Crystal & Symmetry & System & Method & Remark & Result \\
\hline
SnGeS2Se2 & Pm, #6 & - & PBE+D3(BJ) & - & G_VRH 22.11 GPa; Hill Young's modulus E_H 55.54 GPa; Hill-averaged Poisson ratio 0.256 \\
NbVO5 (010) surface & Cm, #8 & 3.7 Å thick & LDA & - & ionization energy 7.0 eV \\
Ga2NAs (11-20) surface & R3m, #160 & 7.3 Å thick & PBEsol+D3 & - & EA 4.4 eV \\
ScInAlGaO6 & R3, #146 & - & PBEsol & - & static ε_r 15 \\
SnSb & - & film with its surfaces parallel to the (100) planes, film thickness ~15 Å & PBEsol & - & a-axis lattice constant 3.134 Å; b lattice parameter 5.948 Å; mean NN distance 3.029 Å; z_max − z_min of the atomic positions 12.10 Å \\
TiMoS4 & P-6m2, #187 & neutral vacancy on the Ti sublattice (V(Ti)), simulation box of 24 atoms & PBE+D3(BJ) & doubtful: the cell, or its vacuum, may be too small for this result & electronic DOS in a window of about ±0.4 eV centered on the Fermi energy 0.103 states/eV per atom \\
Hf2TiC3 & Cmmm, #65 & - & r²SCAN & - & ΔH_f -1.1 eV/atom \\
TiMoS2Se2 & P3m1 & - & r2SCAN+D3(BJ) & - & electronic DOS in a window of about ±0.4 eV centered on the Fermi energy 0.272 states/eV per atom \\